GGA-PBE run on Ba3GeO4 in Pm-3m, No. 221 finished: calculated Eg = 1.49 eV
GGA-PBEsol run on Nb2O5 in Pbam, No. 55, on the lattice of V2O5 finished: calculated Eg = 2.40 eV [expt.: unstrained Nb2O5 (phase not stated): band gap 3.4 eV (approximate)]